DFT results

DFT-r2SCAN run on Ce8CN3Cl4 in R-3m finished: Bader volume averaged over Ce sites = 21.7 Å^3, Bader volume averaged over C sites = 17.1 Å^3, Bader volume averaged over N sites = 14.4 Å^3, Bader volume averaged over Cl sites = 25.2 Å^3
DFT-r2SCAN run on BaAu2Zn5 in Immm finished: 450 nm reflectance = 71 %, 550 nm reflectance = 74 %, 633 nm reflectance = 72 %, 650 nm reflectance = 72 %
DFT-r2SCAN run on CaCoGa2 in R-3m finished: shortest Co–Ga bond length = 2.42 Å, shortest Ca–Ga bond length = 3.12 Å
DFT-r2SCAN run on double perovskite Ba2CaIrO6 finished: DOS effective mass m_d* of the conduction band = 1.3 m_e, N_C (300 K) = 3.5e+19 cm^-3, spacing of the two lowest conduction bands in the spin channel of the CBM = 0.49 eV, m_h* = 2.6 m_e, m_dh* = 3.3 m_e, valence band effective density of states N_v at 300 K = 1.5e+20 cm^-3
DFT-HSE06 run on ZnMn(CO3)2 in R-3 finished: calculated minimum direct energy gap = 5.22 eV
DFT-r2SCAN run on LiRuIn2 in Fm-3m finished: K_0 = 107 GPa
DFT-r2SCAN run on VFeAl in I4mm finished: shortest V–Fe bond length = 2.43 Å, shortest Fe–Al bond length = 2.58 Å
r²SCAN+rVV10 shifted to the HSE06 gap run on Ba4SbPCl2 in P2/m finished: refractive index at 589 nm for light polarized along b = 2.58, principal refractive index at 589 nm (axis inclined 7° to c) = 2.76, refractive index at 589 nm nearly parallel to a* = 2.80
r²SCAN+rVV10 run on CuGaBrCl3 in P1 finished: effective mass of holes in a direction inclined at 4° to [1−10] = 6.8 m_e, effective mass of holes in a direction inclined at 4° to [110] = 22 m_e, effective hole mass along a direction tilted 2° from the normal to the a–b plane = 27 m_e
r²SCAN+U+rVV10 run on Rb3TlMn2Br9 in P-3m1 finished: Fermi-level density of states g(E_F) in the presence of SOC = 0.15 per eV per atom
DFT-r2SCAN run on Sc3ZrRh in C2/m (remark: metallic, and in good metals electrons carry most of the heat) finished: bulk-to-shear modulus ratio = 2.12, longitudinal wave speed c_L = 5.01 km/s, S-wave velocity V_S = 2.70 km/s, average sound velocity = 3.01 km/s, Debye temp. = 325 K, lower limit of lattice thermal conductivity = 0.76 W/m-K
DFT-r2SCAN run on Zr5FeSb2 in I4/mcm finished: Fermi-level density of states g(E_F) in the presence of SOC = 0.80 per eV per atom
r²SCAN+U run on Li2VOF4 in Cc finished: valence-band separation E_v1 − E_v2 within the VBM spin channel = 0.00 eV, ΔE to VB top of opposite spin = 2.27 eV
DFT-r2SCAN run on Ba3MnN4 in Pbca finished: magnetic moment at the Mn site = 0.78 μ_B
DFT-r2SCAN run on Hf2Cu2Ga3 in Cmcm finished: unscreened plasma energy of the conduction electrons = 3.10 eV, smallest eigenvalue of the unscreened plasma frequency tensor = 2.49 eV, lowest bulk plasmon energy = 15.29 eV, absorptance averaged over the solar spectrum in the opaque limit = 45 %, fraction of daylight transmitted by a 10-nm-thick film = 23 %, spectral width of the hyperbolic regime = 0.00 eV
DFT-r2SCAN run on Sr4Rh3C5 in C2/m finished: mean atomic volume = 19.0 A^3/atom